Computed values

Calculations on Ti2CrFe [No. 225] with DFT-PBEsol yield a volume of 13.0 Å³/atom.
Calculations on Na2YScS4 [P2/m] with DFT-r2SCAN (remark: doubtful) yield a mean electron mass of 0.68 m_e.